First-principles data

- DyGa (Cmcm, #63): DFT-r2SCAN formation energy -0.75 eV/atom
- HfMoN₂ (Pnma, #62): DFT-r2SCAN formation energy -1.26 eV/atom
- Ag₃PdSb₄Sr₂ (P-4m2, #115): r2SCAN+rVV10 formation energy -0.53 eV/atom
- Ho₂N₄TbTm (P2/m, #10): DFT-r2SCAN formation energy -2.03 eV/atom
- O₈RaV₂Zr (P-3m1, #164): DFT-r2SCAN formation energy -3.07 eV/atom
- Mn₄RhTa₅ (P4/mmm, #123): DFT-r2SCAN formation energy -0.16 eV/atom
- Sc3Ni8Al (R3m): DFT-r2SCAN formation energy -0.48 eV/atom
- PdRhSn₆ (C2/m, #12): DFT-r2SCAN formation energy -0.20 eV/atom
- BaPaZnP3 (P21/m): r2SCAN+rVV10 formation energy -1.09 eV/atom
- elpasolite Cs₂EuF₆Na: DFT-r2SCAN formation energy -3.39 eV/atom
- CsTl2VSe4 (I-42m): r2SCAN+rVV10 formation energy -0.85 eV/atom
- Ag₅Au₄Sn (C2/m, #12): DFT-r2SCAN formation energy -0.02 eV/atom
- FePt₂ (C2/m, #12): DFT-r2SCAN formation energy -0.27 eV/atom
- BiGeLa₄ (P2₁/m, #11): DFT-r2SCAN formation energy -0.76 eV/atom
- Br₅KNOOs (P-1, #2): r2SCAN+rVV10 formation energy -0.70 eV/atom
- AlSc₆Si₂ (Immm, #71): DFT-r2SCAN formation energy -0.58 eV/atom
- As₂ScTi (R-3m, #166): DFT-r2SCAN formation energy -1.27 eV/atom
- Ca₄RuSn (C2/c, #15): DFT-r2SCAN formation energy -0.29 eV/atom
- P₄Rb₅ (C2/m, #12): r2SCAN+rVV10 formation energy -0.52 eV/atom
- CaSn (Cmcm, #63): DFT-r2SCAN formation energy -0.75 eV/atom; vs measured: formation enthalpy -38 kcal/mol, or -0.824 eV/atom (298 K)
- Br₆NaPb₂Tl (R3, #146): r2SCAN+rVV10 formation energy -1.14 eV/atom
- BiCaCl₆Tl (P-31c, #163): r2SCAN+rVV10 formation energy -1.74 eV/atom
- TlZn2PuCl8 (R-3): r2SCAN+U formation energy -1.67 eV/atom
- Mg₂PtSn (Cmc2₁, #36): DFT-r2SCAN formation energy -0.62 eV/atom
- MoO₁₂Pu₃Rb₂ (C2, #5): DFT-r2SCAN formation energy -2.56 eV/atom
- LiPrHf2N4 (Cmcm): DFT-r2SCAN formation energy -1.71 eV/atom
- S₂SnTl₂ (P2₁/c, #14): r2SCAN+rVV10 formation energy -0.44 eV/atom
- KNa2BS3 (Pmmn): r2SCAN+rVV10 formation energy -1.13 eV/atom
- SrFeO₃ (strontium ferrate(IV)) (C2/m, #12): r2SCAN+U formation energy -2.21 eV/atom
- C12H18N2O2 (P21/c): r2SCAN+rVV10 formation energy -0.24 eV/atom
- BaBi₂OSc₂ (P4/mmm, #123): r2SCAN+rVV10 formation energy -1.78 eV/atom
- C₇H₈AgN₃O₄ (P-1, #2): r2SCAN+rVV10 formation energy -0.30 eV/atom